DFT results

Task: estimate the r2SCAN with a full core hole result for the mean spectrum of 8 random O atoms in low-density a-InGaZnO4 (ρ = 4.75 g/cm³) (defect-free quenched configuration #7, spectral broadening 1 eV, measured ZnO peak used as the energy calibration standard) (remark: such values missed their lab check; a learned potential made the glass).
Answer: rising-edge energy at 0.25 Mb in the O K-edge absorption spectrum 531.80 eV, O K-edge XAS centroid (528–548 eV) 538.66 eV and O K-edge NEXAFS peak energy (sole peak) 534.9 eV